formula & method & remark & result \\
\hline
Fm-3m SrS(100) on Ia-3d Y3Al5O12(100) & r²SCAN+rVV10 & - & work of separation 0.908 J/m²; shortest distance across 2.25 Å; interface dipole -0.361 eV \\
hexagonal CuS(0001) on a fcc Cu(111) substrate, lattice match 2 & r²SCAN+rVV10 & - & work of separation 1.80 J/m²; shortest distance across 2.27 Å; contact potential 0.815 eV \\
rutile IrO$_2$(110) on a δ-NbN(100) substrate & r²SCAN+rVV10 & - & work of separation 3.65 J/m²; shortest distance across 1.94 Å; contact potential 2.79 eV \\
orthorhombic YF$_3$(010) on a cubic HfO$_2$(110) substrate & r²SCAN+rVV10 & - & work of separation 1.27 J/m²; shortest distance across 2.03 Å; interface dipole 0.654 eV \\
orthorhombic SrRuO$_3$(010) on a cubic ScPd$_3$(100) substrate & r²SCAN+rVV10 & - & work of separation 4.07 J/m²; shortest distance across 2.05 Å; contact potential 0.710 eV \\
P63/mmc V2GaC(0001) on C2/m As2Te3(100) & r²SCAN+rVV10 & this method failed a lab check: work of separation & work of separation 2.99 J/m² \\
cubic LaNi$_2$(110) on a cubic Y$_2$O$_3$(110) substrate & r²SCAN+rVV10 & this method failed a lab check: work of separation & work of separation 1.52 J/m² \\
orthorhombic Nb$_2$B$_3$(010) on a thortveitite-type In$_2$Si$_2$O$_7$(010) substrate & r²SCAN+rVV10 & this method failed a lab check: work of separation & work of separation 2.91 J/m² \\
rhombohedral GaF$_3$(10$\bar{1}$4) on a cubic KTaO$_3$(110) substrate & r²SCAN+rVV10 & - & work of separation 1.89 J/m²; shortest distance across 1.83 Å; interface dipole 2.64 eV \\
tetragonal AgAuF$_4$(110) on an orthorhombic ZrGeTe$_4$(010) substrate & r²SCAN+rVV10 & - & work of separation 0.440 J/m²; shortest distance across 2.69 Å; interface dipole 0.591 eV \\
fcc Al(100) on a bcc Li(110) substrate, lattice match 4 & r²SCAN+rVV10 & - & work of separation 1.92 J/m²; shortest distance across 2.76 Å; contact potential 1.15 eV \\
monoclinic As$_2$Te$_3$(001) on a rhombohedral KDyS$_2$(10$\bar{1}$1) substrate & r²SCAN+rVV10 & - & work of separation 0.411 J/m²; shortest distance across 3.20 Å; interface dipole 1.08 eV \\
wurtz-stannite Cu$_2$HgSiS$_4$(110) on an orthorhombic AlGaN$_2$(110) [wurtzite (10-10)] substrate, lattice match 2 & r²SCAN+rVV10 & - & work of separation 0.848 J/m²; shortest distance across 1.98 Å; interface dipole 0.696 eV \\
cubic BaSe(100) on a cubic Li$_2$AgSb(100) substrate & r²SCAN+rVV10 & - & work of separation 0.834 J/m²; shortest distance across 2.75 Å; interface dipole -1.15 eV \\
bcc Li(110) on a C49 ZrSi$_2$(021) substrate, lattice match 3 & r²SCAN+rVV10 & - & work of separation 2.01 J/m²; shortest distance across 2.48 Å; contact potential -1.55 eV \\
tetragonal SrS$_2$(100) on a cubic SrSe(100) substrate, lattice match 2 & r²SCAN+rVV10 & - & work of separation 0.574 J/m²; shortest distance across 3.00 Å; interface dipole 0.887 eV \\
cubic InSb(110) on a cubic CsPbCl$_3$(110) substrate & r²SCAN+rVV10 & - & work of separation 0.364 J/m²; shortest distance across 2.64 Å; interface dipole 0.507 eV \\
fcc Ag(100) on a PbFCl-type CaHBr(001) substrate & r²SCAN+rVV10 & this method failed a lab check: work of separation & work of separation 0.350 J/m² \\
Fm-3m SrTe(100) on F-43m AlAs(110) & r²SCAN+rVV10 & - & work of separation 0.338 J/m²; shortest distance across 2.80 Å; interface dipole -1.02 eV \\
rhombohedral ZnSnF$_6$(01$\bar{1}$2) on an orthorhombic Ge$_2$ON$_2$(100) substrate, lattice match 2 & r²SCAN+rVV10 & - & work of separation 2.36 J/m²; shortest distance across 1.76 Å; interface dipole -0.713 eV \\
bcc Nb(100) on a cubic YPo(100) substrate & r²SCAN+rVV10 & - & work of separation 2.07 J/m²; shortest distance across 3.08 Å; contact potential 0.736 eV \\
P-4m2 AlInAs2(112) [zincblende (110)] on Fd-3m Ge(100), fit 4 & r²SCAN+rVV10 & - & work of separation 1.09 J/m²; shortest distance across 2.42 Å; interface dipole 0.141 eV \\
cubic PrN(100) on a rock-salt MgO(100) substrate & r²SCAN+rVV10 & - & work of separation 0.574 J/m²; shortest distance across 2.58 Å; interface dipole 0.188 eV \\
P4/nmm CaHBr(001) on F-43m CdS(100) & r²SCAN+rVV10 & - & work of separation 0.220 J/m²; shortest distance across 3.21 Å; interface dipole -0.383 eV \\